## Si-for-W substitution at the (114)[1-10] symmetric tilt grain boundary in WSi2 with the C11b structure, one antisite atom per 0.82 nm², at an W site 2.5 Å from the boundary plane
r²SCAN results
remark: not checked against measurements
segregation energy from a substitutional site in bulk WSi2 (negative if bound): -1.73 eV